Simulation summary

Within r²SCAN, Ti2YLaO5S2 in No. 107 is found to have a magnetic moment per atom of 0.00 Bohr magnetons per atom.
ordered Cd0.75Zn0.25S in No. 121 was studied in r²SCAN, where its magnetic moment per atom equals 0.00 Bohr magnetons per atom.